crystal & symmetry & case & theory & remark & result \\
\hline
gaseous ScCl⁻ & - & doublet, anion of: scandium monochloride & ωB97X-D3(BJ) & - & Sc-Cl distance 2.422 Å \\
amorphous Al2O3 on amorphous Si3N4 & - & O atom (bonded to 2 Al at 1.68 to 1.71 Å with an angle of 126°; 2.4 Å into the amorphous Al2O3 from the interface) in a stack & r2SCAN ΔSCF on HSE06 geometries & atoms' shifts narrowly missed their lab check; one small model of the interface & core-level O 1s binding-energy shift (relative to the mean line inside the amorphous Al2O3) -1.56 eV \\
wurtzite gallium(III) nitride & - & nearest-neighbor Al(Ga)–O(N) pair, charge +1, atom: N with 1 Al at 1.87 Å and 3 Ga at 1.96 to 1.97 Å, 1.9 Å from the defect & PBEsol ΔSCF on r2SCAN geometries & such values missed their lab check & core-level N 1s binding-energy shift (relative to the perfect crystal) 0.31 eV \\
HfZrO4 & Pc & Co migration by the interstitial mechanism, an ordered alloy, path: the lowest for long-range travel along one line, charge 0 & r2SCAN & a rival form or path lies close; the supercell may bias an open shell's anisotropy; a doubtful electronic state; not checked against measurements & migration barrier at a hydrostatic volume change of -1.5% 1.784 eV; migration barrier at a hydrostatic volume change of +1.5% 1.563 eV; migration barrier at -2% biaxial strain in the (001) plane 1.877 eV; migration barrier at +2% biaxial strain in the (001) plane 1.441 eV; migration barrier at -1% strain under uniaxial stress along [100] 1.718 eV; migration barrier at +1% strain under uniaxial stress along [100] 1.628 eV \\
reaction Co(tmeda)* → Co(CH3N(CH2)CH2CH2N(CH3)CH3)* + H* on Co/Si-terminated CoSi(100) & - & tmeda: tetramethylethylenediamine & rev-vdW-DF2 & - & C-H distance in the transition state (breaking bond) 1.55 Å; magnitude of the transition state's imaginary frequency (rigid slab) 740 cm-1; net Bader charge on the adsorbate in the transition state -0.14 e; zero-point correction to the forward barrier -0.14 eV \\
gaseous SnH2F & - & name: fluorodihydridotin & ωB97X-D3(BJ) & - & Sn-H distance (center to ligand) 1.718 Å; Sn-F distance 1.934 Å; F-Sn-H angle 103 degrees; H-Sn-H angle 113 degrees \\
Mo_Ta in Ta(110) (site depth 2.2 Å) & - & - & RPBE on rescaled rev-vdW-DF2 geometries & the same calculation in rev-vdW-DF2 missed its lab check on pure metals & substitution energy (Mo taken from solid Mo, Ta returned to solid Ta) -0.30 eV; segregation energy (from the like site 4.6 Å deep, negative if this site is favored) 0.06 eV \\
Ta(NH2)F4* → Ta(NH2)F3* + F* on the N-terminated ε-TaN(10-11) surface & - & - & harmonic transition-state theory on r2SCAN+rVV10//rev-vdW-DF2 & the same calculation in rev-vdW-DF2 missed its lab check on barriers & log10 of the forward rate constant in s⁻¹ (200 °C) 9.6; log10 of the forward rate constant in s⁻¹ (300 °C) 10.2; log10 of the forward rate constant in s⁻¹ (400 °C) 10.6; log10 of the backward rate constant in s⁻¹ (300 °C, per site at unit coverages) 0.8 \\
OH-terminated a-HfO2 (6.7 groups/nm²) with MoOCl4 dissociatively chemisorbed as MoOCl3* + Cl* & - & reaction MoOCl3* + H2 → MoHCl3(OH)* (with further changes of bonds), supercell area 1.19 nm², p_gas = 10 Pa & transition-state theory on rev-vdW-DF2//r2SCAN+rVV10 & not checked against measurements; one patch of a glass that a learned potential made; other bonds change too; the precursor's own reaction is doubtful; the product can fall back, so it assumes a further step that takes 1 s; the reference surface relaxed to a lower form; with estimated vibrations & log10 of the net rate per site in s⁻¹, ignoring competing reactions (150 °C) -18.3; log10 of the net rate per site in s⁻¹, ignoring competing reactions (250 °C) -14.5; log10 of the net rate per site in s⁻¹, ignoring competing reactions (350 °C) -13.7; log10 of the net rate per site in s⁻¹, ignoring competing reactions (450 °C) -13.5 \\
substrate-free cubic CeO2 film (Fm-3m fluorite phase, (111) orientation, 5 cation layers) & - & no adsorbates & r2SCAN on r2SCAN+rVV10 geometries & not checked against measurements & surface energy (mean of both faces) 0.84 J/m²; energy relative to the bulk cubic (fluorite, Fm-3m) phase 268.3 meV per cation; magnitude of the difference between its faces' vacuum levels 0.01 eV \\
Mo (molybdenum) & Im-3m & diffusion of interstitial Br, p(HBr) = p(H2) = 1 bar, assuming a dilute solution and no compound formation & r2SCAN + harmonic transition-state theory & not checked against measurements; the small cell strains the interstitial, raising its energy; the small cell strains the saddle, raising its energy; rough, as the barrier is comparable to kT & log10 of the permeability in atoms/(m s) (100 °C) -108.4; log10 of the permeability in atoms/(m s) (400 °C) -52.8; log10 of the permeability in atoms/(m s) (800 °C) -26.9 \\
amorphous In-Ga-Zn oxide (In:Ga:Zn = 3:1:1) & - & In atom (bonded to 6 O at 2.08 to 2.30 Å), defect-free, quenched sample 3 & HSE06 on r2SCAN geometries & such values missed their lab check, which had only other elements; a learned potential made the glass & quadrupole coupling C_Q of ¹¹⁵In -197 MHz \\
the reaction CH2CHCHCH2* + O* → CH2CHCCH2* + OH* on Ru(10-15) & - & - & r2SCAN+rVV10//rev-vdW-DF2 & the same calculation in rev-vdW-DF2 missed its lab check & activation barrier from the separately adsorbed reactants 2.11 eV \\
monoclinic zirconium dioxide & P2_1/c & Cd(Zr), under the most favourable growth conditions for the dopant, Δμ_Cd = -1.42 eV and Δμ_Zr = -9.04 eV relative to the elemental phases & r2SCAN with HSE06 band edges & not checked against measurements & formation energy with Fermi level at valence band top (charge 0) 3.52 eV; formation energy with Fermi level at valence band top (charge -2) 5.87 eV; formation energy with Fermi level in mid gap 0.66 eV \\
bare TiN(100) & - & tricarbonyl(2,3-dimethylbutadiene)ruthenium adsorbed on a full inhibitor layer of butanal (bound by butanal → C4H7O* + ½ H2; 5.6 per nm²), less one molecule per cell,, 1.78 nm² cell, gas at 10 Pa & transition-state theory on optB88-vdW//r2SCAN+rVV10 & not checked against measurements; its electronic state is in doubt; with estimated vibrations & log10 of the equilibrium fractional coverage by the intact molecule, ignoring reactions (250 °C) -7.6 \\
polar Pca2₁ HfO2 with cation-site fractions of 3.12% Y and 3.12% Ta & - & stress-free, Hf30YTaO64 SQS supercell, one configuration & r2SCAN & not checked against measurements & calculated band gap (counting any defect levels) 4.23 eV \\
α-quartz SiO2 & P3221 & C on Si's site, charge +1, spin 1/2, about C1 symmetry, nucleus: C with 3 O at 1.27 to 1.28 Å, part of the defect, 2.48 Å from the atom with the most spin & HSE06 & - & principal ¹³C hyperfine value (smallest in size) -0.85 MHz; principal ¹³C hyperfine value (middle in size) -1.06 MHz; principal ¹³C hyperfine value (largest in size) 2.19 MHz; core-polarization part of the isotropic ¹³C hyperfine coupling -0.01 MHz \\
CaSi (calcium monosilicide) & Cmcm & Ca excess of 0.2 at.% & PBEsol + dilute-defect thermodynamics & the same calculation in r2SCAN missed its lab check on diffusion in compounds & effective activation energy at 300 °C of diffusion by the Ca vacancy, formation plus migration (along a) 4.11 eV; effective activation energy at 300 °C of diffusion by the Ca interstitial, formation plus migration (along a) 2.99 eV \\
In-Ga-Zn oxide (amorphous, 4:1:1 metal atomic ratio) & - & O atom (bonded to 2 In and 1 Ga; 2.82 Å from the defect) at an O vacancy (charge 0; the missing O was bonded to 1 In and 2 Ga; nearest metals Ga at 1.4 Å, In at 1.9 Å, Ga at 2.0 Å, In at 3.5 Å and In at 3.6 Å) & r2SCAN & such values missed their lab check; a learned potential made the glass & quadrupole coupling C_Q of ¹⁷O 3.82 MHz; field-gradient asymmetry η 0.81 \\
ZrNi2Si2 & I4/mmm & - & r2SCAN + Boltzmann transport with electron-phonon scattering & this method missed its lab check on Hall coefficients for a constant mean free path & ordinary weak-field Hall coefficient at 295 K (negative if electron-like) (field along a) 0.986 ×10⁻¹⁰ m³/C; ordinary weak-field Hall coefficient at 295 K (negative if electron-like) (field along c) 0.426 ×10⁻¹⁰ m³/C; ordinary weak-field Hall coefficient at 295 K (negative if electron-like) (averaged over directions) 0.800 ×10⁻¹⁰ m³/C; phonon-limited Hall mobility at 295 K (from the means over directions) 6.5 cm²/(V s) \\
Ca-doped polar orthorhombic (Pca2_1) ZrO2 with Ca on 3.12% of cation sites, compensating vacancies on 1.56% and uncompensated vacancies on 1.56% of the O sites & - & stress-free, Zr31CaO62 SQS supercell, one configuration & HSE06 & not checked against measurements & Hill bulk modulus 203 GPa; Hill shear modulus 99 GPa \\
B-substituted rutile TiO2 with interstitial hydrogen (8-f.u. supercell, 1 B_Ti, 1 H_i) & - & lowest-energy arrangement identified, zero stress, space group P1, ideal rutile cell setting with a ≤ b & r2SCAN+rVV10 & not checked against measurements; undoped rutile TiO2 comes out much too soft; includes local shifts around the defects & mean polar displacement of Ti along a 0.000 Å; mean polar displacement of Ti along b 0.030 Å; mean polar displacement of Ti along c 0.071 Å \\
aqueous [TiF6]³⁻ ion & - & octahedral coordination, spin doublet & ωB97M-V/SMD//B3LYP-D4 with no outer waters & - & HOMO energy -6.151 eV; LUMO energy (may be a diffuse state) 1.079 eV; continuum solvation energy -1890.0 kJ/mol; dipole moment (about the center of mass) 0.00 D \\
V atom inserted into amorphous TiN & - & starting positions at the largest voids, after relaxation, mean over sites & r2SCAN & a learned potential made the glass & Bader charge of V (at rest) 1.21 e; Bader volume of V (at rest) 9.9 Å³; magnetic moment of V (at rest) 0.2 μB; distance from V to its nearest atom (at rest) 1.90 Å \\